Crystal  Symmetry  Case  Theory  Remark  Result  measured
tetragonal LaOAt  P4/nmm  2D form, 2-layer-thick film  HSE06+D3  -  theoretical E_g 4.33 eV  -
Ti2V2C3N  R-3m  neutral V vacancy, 32-atom cell  r2SCAN meta-GGA  -  mean density of states in a window of roughly ±0.4 eV centred on E_F 0.309 states/eV per atom  -
rhombohedral PtZnLa₂O₆  R3̄  neutral O vacancy defect (VO), 30-atom simulation cell  r2SCAN+rVV10  -  theoretical largest spacing between adjacent energy levels near the Fermi level 1.823 eV; theoretical energy of the lowest unoccupied state relative to the highest occupied state 1.823 eV  -
Zr2PtSi2  Immm  (100) surface, 7.6 Å film  r2SCAN meta-GGA  -  average nearest-neighbor distance ⟨d_NN⟩ 2.548 Å; geometric slab thickness excluding atomic radii 5.697 Å; shortest interatomic distance 2.352 Å  -
orthorhombic AlInSc₄N₆  Pmm2  Pb atom occupying an In lattice site (PbIn), 1 out of 4  DFT (PBEsol)  -  substitution energy E_sub 2.51 eV  -
rhombohedral Al₄RhYGe₂  R3̄m  (112̄0) slab, thickness t = 6.1 Å  DFT (PBEsol)  -  mean density of states in a window of roughly ±0.2 eV centred on E_F 0.458 states/eV per atom  -
cubic CdPo  F4̄3m  (110) slab, thickness t = 14.2 Å  HSE06 hybrid DFT  -  theoretical E_g 1.03 eV  -
trigonal AlIn₂PAs₂  P3̄m1  neutral P interstitial (Pᵢ), 24-atom simulation cell, with respect to the elemental phases  optB88-vdW  doubtful: it includes the strain energy of another functional's geometry  ΔE_f 1.22 eV  -
hexagonal close-packed Ba  -  (101̄0) slab, thickness t = 7.5 Å  optB88-vdW  -  vacuum work function 2.46 eV  Ba (phase not stated): work function 2.52 eV (approximate, surface-state dependent, photoelectric effect)
trirutile VTa₂O₆  -  Al atom occupying a vanadium lattice site (Al_V), 1 out of 4  HSE06 hybrid DFT  not the ground state  theoretical largest spacing between adjacent energy levels near the Fermi level 0.905 eV; theoretical energy of the lowest unoccupied state relative to the highest occupied state 0.000 eV; total spin magnetic moment of the cell 10 μB; largest atomic spin magnetic moment 2.551 μB  -
tetragonal Cu₄CsS₃  P4/mmm  Ni atom occupying a Cu lattice site (NiCu), 1 out of 16  DFT (PBEsol)  -  mean density of states in a window of roughly ±0.4 eV centred on E_F 0.518 states/eV per atom; spin polarization near E_F -2.21 %; total spin magnetic moment of the cell 0.571 μB; largest atomic spin magnetic moment 0.261 μB  -
trigonal Zn₃HgS₄  P3m1  (112̄0) slab, thickness t = 5.8 Å  r2SCAN meta-GGA  -  γ_surf 0.43 J m⁻²  -
orthorhombic CrIn₂TeO₈  Cmmm  (010) slab, thickness t = 3.4 Å  MS0  -  ionization potential 6.62 eV  -
NbVMoAl  Ama2  -  r2SCAN meta-GGA  -  formation energy per atom -0.20 eV atom⁻¹  -
YRh4Ga2Al  R-3m  neutral Rh vacancy (14-fold site), 32-atom cell, from the pure elements  r2SCAN meta-GGA  -  ΔE_f 2.15 eV  -
orthorhombic Ga₂Co₂Y  Cmme  Ti atom occupying an Y lattice site (TiY), 1 out of 6  MACE-MPA-0 (machine-learned potential)  -  substitution energy E_sub 1.43 eV  -
tetragonal AlCu₇Y₂  P4̄m2  Ag atom occupying a Cu lattice site (AgCu) (site 2 of 5), 1 out of 28  MACE-MPA-0 (machine-learned potential)  -  substitution energy E_sub 0.13 eV  -
rhombohedral Mo₂SSe₂Te  R3m  neutral antisite S on the Te sublattice (STe), 24-atom simulation cell, with respect to the elemental phases  HSE06 hybrid DFT  doubtful: it includes the strain energy of another functional's geometry  ΔE_f -1.19 eV  -
triclinic Co₄ZrHf₅Sc₄  P1  -  r2SCAN meta-GGA  -  mean nearest-neighbour (NN) distance of hafnium for a coordination number of 3 2.600 Å  -
cubic InZnBa₂  Fm3̄m  (110) slab, thickness t = 14.5 Å  PBEsol+D3(BJ)  -  mean density of states in a window of roughly ±0.2 eV centred on E_F 0.932 states/eV per atom  -
cubic W₄BaO₁₂  Im3̄m  P atom occupying an O lattice site (PO), 1 out of 24  r2SCAN+D3(BJ)  -  mean density of states in a window of roughly ±0.4 eV centred on E_F 0.179 states/eV per atom  -
monoclinic MoWZr₂S₈  Pm  neutral S vacancy defect (VS) (site 6 of 8), 24-atom simulation cell, with respect to the elemental phases  r2SCAN+D3(BJ)  -  ΔE_f 2.43 eV  -
ZrPt2Se4Te2  Cm  sheet, 1 layer  r2SCAN+rVV10+SOC  doubtful  ionization potential 4.91 eV  -
rhombohedral ZrBrCl  R3m  2D form, 3-layer-thick film  N12-SX  doubtful  ionization potential 4.23 eV  -